Simulation summary

η-Mn₃N₂, (101) face, film 8.2 angstroms in thickness by r²SCAN (remark: not the ground state) => workfunction 4.08 eV